- trigonal FeMoCl₆ in P-31m, trigonal: r2SCAN+U+rVV10 shear modulus 6 GPa, Young's modulus 17 GPa